## amorphous InZnO_x (In/Zn = 2/1), O atom (bonded to 2 In and 2 Zn; to 2 In and 1 Zn without the defect; 2.94 Å from the defect) at interstitial H (charge -1; as H on metal; nearest metals Zn at 1.6 Å, Zn at 1.8 Å, Zn at 2.9 Å, In at 2.9 Å and In at 3.1 Å)
HSE06 on r²SCAN geometries results
remark: such values missed their lab check; a learned potential made the glass; usually not the lowest form at this charge
¹⁷O NMR quadrupolar coupling parameter C_Q: 3.83 MHz

## Al-doped polar orthorhombic Hf₀.₇₅Zr₀.₂₅O₂ (Pca2₁) with Al on 6.25% of cation sites and charge-compensating vacancies on 1.56% of O sites, stress-free, one quasi-random Hf23Zr7Al2O63 cell
r²SCAN+rVV10 results
V per cation: 33.03 Å3
average anion off-centring along the polar direction, relative to the fluorite sites: 0.239 Å

## fluorine-passivated α-Al₂O₃(0001) with 15.3 fluorine atoms per nm², ligand transfer F* + SiBr4 → Br* + SiFBr3, which hands Br to a top Al atom (originally bonded to 3 O and 3 F), 1.37 nm² cell
RPBE//r²SCAN+rVV10 results
remark: not checked against measurements; a surface atom is also pulled from its site
reaction energy to the adsorbed products, referenced to the separated reactants, excluding desorption: 1.90 eV

## AlCl₃ adsorbed on the Br-precovered (7.7 nm⁻²), Al/Sc-terminated Al₃Sc(111) surface, 1.16 nm² cell
optB88-vdW//rev-vdW-DF2 results
remark: the same calculation in rev-vdW-DF2 missed its lab check on clean surfaces
adsorbate binding energy (negative = attractive): -0.75 eV

## elementary step CH₃OH* → CH₃* + OH* over Mo(110) at an (EtCp) precoverage of 2.3 per nm², 1.75 nm² cell
r²SCAN+rVV10//rev-vdW-DF2 results
remark: the same calculation in rev-vdW-DF2 missed its lab check on clean surfaces' barriers; it binds differently on the clean surface; the clean surface's cell may differ in width
TS energy shift, covered minus clean surface, gas-referenced: 0.31 eV

## hydrogenated amorphous silicon carbide (a-SiC:H, 42 at.% H, Si₄₀C₄₄H₆₀ cell), reaction Si-C + H2S → Si-SH + H-C of one molecule with one Si-C bond, at one 1.86 Å bond picked as typical, with the attacked Si bonded to 1 H and 3 C, and the leaving C to 4 Si at angles of 95°, 104° and 109° to the bond
r²SCAN+rVV10 results
remark: not checked against measurements; the glass is a bond-switching model
energy of the molecular precursor state relative to the gas-phase molecule plus the empty glass: 0.47 eV

## thermal ALD of NiAl on Al-terminated NiAl(100) from Ni(tmeda)Cl2, then Al(CH3)3, doses: 10 Pa for 2 s then 100 Pa for 10 s, with 5 s purges, tmeda: tetramethylethylenediamine
a mean-field microkinetic model on RPBE//rev-vdW-DF2 (worse than guessing on published processes) results
remark: this model missed its lab check; growth from the precursor alone may be false; the precursor already loosens a ligand as it lands; the model has no sink for the precursor's carbon, so any that stays limits growth; the precursor may be bound too weakly, as this method favours another spin; saturation is unsure, as dense layers rebuild the surface; no growth of NiAl, with solid C favoured; that may be false, as this functional puts deposition too far uphill; the co-reactant alone keeps depositing its own metal; not yet steady
net number of Al atoms deposited per unit area per cycle at 300 °C: 0.30 atoms/nm²
net number of Ni atoms deposited per unit area per cycle at 300 °C: 0.014 atoms/nm²

## Si atom occupying an Ni site in amorphous Ni₆₀Nb₄₀, mean over sites
r2SCAN meta-GGA results
remark: this method missed its lab check; a learned potential made the glass; only 2 sites gave a value; sites were chosen for an easy hop of the host's atom
activation energy of the vacancy hop relative to that of Ni itself (difference in barriers minus vacancy binding): -0.12 eV

## ordered Hf₀.₅Zr₀.₅O₂ (#7), F substitutional on O next to a La substitutional on Zr (F_O–La_Zr), polar orthorhombic phase, Hf and Zr in alternate (001) planes, charge -1, spin 1/2, on the O site with 1 Hf and 2 Zr at a mean 2.11 Å, about C1 symmetry, nucleus: Zr with 7 O at 2.07 to 2.22 Å, 3.3 Å from the atom with the most spin
DD-PBE0 on HSE06 geometries results
remark: not checked against measurements; this charge is never the stable one; the sign means little, as η is near 1
⁹¹Zr quadrupole coupling constant CQ: -11.0 MHz

## amorphous InGaO_x (In/Ga = 1/2), H atom (neighbours Ga at 1.80 Å (which has 4 O), In at 1.96 Å (5 O), In at 2.10 Å (5 O); nearest O at 2.40 and 2.40 Å) at interstitial H (charge -1; as H on metal; nearest metals Ga at 1.8 Å, In at 2.0 Å, In at 2.1 Å, Ga at 3.0 Å and Ga at 3.6 Å)
HSE06 on r²SCAN geometries results
remark: such values missed their lab check, which had only other elements; a learned potential made the glass; usually not the lowest form at this charge; the sign means little, as η is near 1
²H quadrupolar coupling constant (C_Q): 0.047 MHz
asymmetry ηQ of the quadrupole coupling tensor: 0.93

## amorphous In-Ga-Zn-O (In:Ga:Zn = 4:1:1), O atom (bonded to 3 In and 1 Zn; 3.57 Å from the defect) at interstitial H (charge +1; as a hydroxyl; nearest metals In at 2.5 Å, In at 2.5 Å, In at 2.8 Å, In at 3.0 Å and In at 3.3 Å)
LAK on r²SCAN geometries results
remark: such values missed their lab check; a learned potential made the glass
¹⁷O NMR quadrupolar coupling parameter C_Q: -2.23 MHz

## tantalum nitride (#189), vacancy-mediated Re diffusion, on Ta's site, paired with a vacancy of Ta
r2SCAN meta-GGA results
remark: not checked against measurements; may not be converged with the cell's size
solute–vacancy binding enthalpy at 0 K (positive when the pair is bound): 0.75 eV